{"formula": "Ti2W2Co5Ni", "sg": "P4/mmm, tetragonal", "xc": "SevenNet-0 (machine-learned potential)", "volume per atom [Å³ per atom]": 13}
{"formula": "Cd3F2Br2Cl2", "sg": "Fmmm, orthorhombic", "case": "+2% uniaxial strain along [010]", "xc": "DFT (r2SCAN)", "volume per atom [Å³ per atom]": 29}